Computed values

C on Ga's site with added H near the interface of Al2O3 on GaN(0001), 1.3 Å from the Al₂O₃/Ga-face GaN(0001) interface (interface 1), on the GaN side by HSE06 (remark: one site in one model; the passivant doesn't stay bonded at the defect) => spin-only total magnetic moment of the supercell, charge state -2 0.00 Bohr magnetons
F on N's site with added H near the interface of SiO2 on the polar faces of GaN, 3.2 Å into the GaN from interface 1, the Ga face, (0001), of GaN against SiO2 by r²SCAN (remark: one site in one model; a metastable level in HSE06; an unsure charge correction; its depth differs with its charge; the same calculation in HSE06 missed its lab check) => (+3/+2) charge transition level above the VBM of GaN 2.18 eV
homogeneous gas reaction in which SiCl₃CH₃ and Al(CH₃)₃ swap ligands to yield SiCl₂(CH₃)₂ and Al(CH₃)₂Cl by transition-state theory with Eckart tunneling on ωB97M-V//ωB97X-D3(BJ) (remark: not checked against measurements) => log10(k_∞/cm³ molecule⁻¹ s⁻¹) at 100 °C -27.0, log10(k_∞/cm³ molecule⁻¹ s⁻¹) at 200 °C -24.6, log10(k_∞/cm³ molecule⁻¹ s⁻¹) at 300 °C -23.0, log10(k_∞/cm³ molecule⁻¹ s⁻¹) at 400 °C -21.8
unpassivated GaSb(110) surface, etch step (*Sb)2GaF → the surface without it + GaF(g) (GaF leaving; once the site has reacted with 1 HF), simulation cell with a 1.58 nm² cross-section parallel to the surface by r2SCAN+rVV10 (remark: it's only for a move to another site; the saddle may be that of another motion) => q_Bader(Ga, reacting atom) at the TS 0.88 e
gas-phase oxidative addition Cu(hfac) + N2H4 → Cu(hfac)(NH2)2, hfac: hexafluoroacetylacetonate by ωB97X-D3(BJ) (remark: spin-contaminated) => entropy of the singlet transition state relative to the separated reactants at 298 K and 1 bar -161.9 J/(mol K), ΔZPE‡ (singlet, relative to separated reactants) -5.4 kJ/mol
a shorted capacitor of wurtzite Al0.67Sc0.33N (0001) between Pt(111) electrodes, 8 cation planes thick, ordered alloy with zigzag chains of the rarer cation, fcc Pt strained to fit the film, single domain, with 1/3 F added for each outermost cation at its top interface, polarized away from the top interface by PBEsol with a finer k-mesh on r2SCAN+rVV10 geometries (remark: the same calculation in HSE06 missed its lab check; an interface reacted) => electron Schottky barrier height with polarization pointing away from the interface 1.74 eV, Φ_n (P pointing toward the interface) 1.85 eV, Φ_p (P pointing away from the interface) 1.12 eV, p-type Schottky barrier with polarisation pointing towards the interface 1.01 eV
SiHCl₃ adsorbed on Si-terminated IrSi(011) (axes b < a < c) precovered with 5.1 F per nm², 1.57 nm² of surface per periodic cell by optB88-vdW//rev-vdW-DF2 (remark: the same calculation in rev-vdW-DF2 missed its lab check on clean surfaces) => E_ad (negative = bound) -0.60 eV, adsorption energy penalty vs. the clean surface (positive = weaker binding) -0.05 eV
hexagonal TaN (P6̄m2, no. 187), indium-for-nitrogen substitution (In_N) by r²SCAN (remark: not checked against measurements; may not be converged with the cell's size) => dissolution energy of In with bulk In and N₂ as reference states 13.85 eV